DFT results

r2SCAN meta-GGA gives Sn3Zr2Hf4N4 (Pmm2) a mean atomic volume of 15.9 Å^3/atom.
HSE06 hybrid DFT gives Ga3LaCaOS6 (P21) a mean atomic volume of 22.0 Å^3/atom.
r2SCAN meta-GGA gives Ir16Sr7LiO48 (Cm) a mean atomic volume of 13.9 Å^3/atom.
r2SCAN meta-GGA gives NbHfB2 (Cmcm) a mean atomic volume of 12.5 Å^3/atom.
r2SCAN+U gives Pa2Pt2Y2Ce7O24 (Immm) a mean atomic volume of 13.3 Å^3/atom.
r2SCAN meta-GGA predicts that LaFe4Co5Si4 (I4/mcm) has a mean atomic volume of 12.6 Å^3/atom.
r2SCAN meta-GGA predicts that TiHfSr3GeO9 (P3m1) has a mean atomic volume of 12.2 Å^3/atom.
GGA-PBEsol predicts that Pt8Ag14F (P2/m) has a mean atomic volume of 15.8 Å^3/atom.
r2SCAN meta-GGA gives ZnY2SbBr (R-3m) a mean atomic volume of 28.1 Å^3/atom.
r2SCAN meta-GGA predicts that Zr6GeTa2O18 (P21) has a mean atomic volume of 12.8 Å^3/atom.
r2SCAN meta-GGA gives Pd5Ra (Pnma) a mean atomic volume of 21.0 Å^3/atom.
r2SCAN meta-GGA predicts that Al2NbTi (I4/mmm) has a mean atomic volume of 16.3 Å^3/atom.